Computed values

WBe$_3$(0001) surface (P$\bar{3}$m1) by r2SCAN => surface energy 1.8 J/m2